PET-OMat-S (machine-learned potential) gives Ga_i^× in Ga3Al2NP4 (Cm, #8) (30-atom cell, from the pure elements) a formation energy of 0.68 eV. WC gives a Li2BaGa2(100) slab (I4/mmm, #139) (9.9 Å film) (remark: doubtful: it includes the strain energy of another functional's geometry) an E_surf of 0.69 J/m2. PET-MAD-S 1.6 (machine-learned potential) gives HfTi3 (Imm2) an atomic volume of 18.8 Å3/atom. optB88-vdW gives Va_Nb^× in Ta2NbN3 (Pmc21, #26) (24-atom cell) an electronic density of states near the Fermi level (within about 0.4 eV) of 0.249 states/eV per atom. PBEsol gives Va_Nb^× (site 3 of 3) in Nb3MoN4 (Pmm2, #25) (32-atom cell) an electronic density of states near the Fermi level (within about 0.4 eV) of 0.256 states/eV per atom. PBE predicts that a Cd3Hg2S3Se2(11-20) slab (R3m, #160) (6.4 Å film) has an ionization potential (IP) of 5.64 eV. PET-OMAD-S (machine-learned potential) gives SnGeS3Se (C2/m, #12) a bulk modulus K of 44 GPa. PBE gives WMoGe2Si2 (P4mm, #99) a lattice parameter along the a axis of 3.283 Å and a lattice constant c of 8.083 Å. SevenNet-l3i5 (machine-learned potential) predicts that Hf2Ti2AlN3 (P63/mmc, #194) has a heat of formation of -1.50 eV/atom. PBEsol gives B_Si (site 4 of 4) in SnSi4Ge5 (Cm, #8) (1 in 12) an electronic density of states near the Fermi level (within about 0.4 eV) of 0.090 states/eV per atom. SCAN gives zinc blende BP a computed VBM–CBM gap of 1.53 eV. In the lab, BP (F-43m) shows a band gap of 2.02 eV. HSE06 gives In6Ga2PAs7 (Pm, #6) a computed maximum gap around the Fermi energy of 0.568 eV and a computed electronic gap between occupied and empty levels of 0.568 eV. PBEsol gives a Pd4Co2Si3(010) slab (Amm2, #38) (5.2 Å film) a mean nearest-neighbour distance of 2.321 Å, a film thickness (nucleus to nucleus) of 4.018 Å and a shortest interatomic contact of 2.238 Å. HSE06@PBE gives a sheet of LiAgReI6 (R3) (1 layer) an ionization potential (IP) of 6.38 eV. r²SCAN predicts that InGaBAlP4 (Pm, #6) has a directionally averaged hole effective mass (harmonic mean) of 0.272 m_0 and an excess enthalpy over a mechanical mixture of Amm2 InGa2AlP4 and Amm2 InB2AlP4 of 22.25 meV/atom. optB88-vdW predicts that As_Se (site 4 of 7) in Ta2Mo2SSe7 (P3m1, #156) (4.76% As) (remark: doubtful) has an electronic density of states near the Fermi level (within about 0.4 eV) of 0.479 states/eV per atom. SevenNet-0 (machine-learned potential) predicts that NbS2 (P42/mnm, #136) has an atomic volume of 21.0 Å3/atom. PBEsol gives the (110) surface of Fe2CoNi (P4/mmm) (4.1 Å film) a mean nearest-neighbour distance of 2.345 Å, a film thickness (nucleus to nucleus) of 2.171 Å and a shortest interatomic contact of 2.337 Å. PET-OMat-S (machine-learned potential) predicts that an AuCrO2(11-20) slab (R-3m, #166) (4.6 Å film) has an E_surf of 1.32 J/m2. PBE predicts that In2GaP2As (P3m1, #156) (remark: doubtful: it includes the strain energy of another functional's geometry) has a heat of formation of -0.25 eV/atom. PBEsol predicts that a film, in (11-20) orientation, of InGaPAs (about 8 Å thick (on the ordered crystal's own axes)) has a CBM depth below vacuum of 3.82 eV. PBEsol predicts that Va_Pt^× in PtAu (P4/mmm, #123) (32-atom cell, Pt-rich) has a formation energy of 0.72 eV. PBEsol predicts that an anticotunnite Na2S(001) slab (12.5 Å film) has a mean nearest-neighbour distance of 2.714 Å, a film thickness (nucleus to nucleus) of 10.81 Å and a shortest interatomic contact of 2.645 Å. PET-OMAD-S+D3(BJ) (machine-learned potential) predicts that an Y2O3(0001) slab (R-3c, #167) (5.0 Å film) has an E_surf of 1.73 J/m2. In the lab, Y2O3 (cubic, Ia-3) shows a mean surface energy of 1.66 J/m² (surface enthalpy).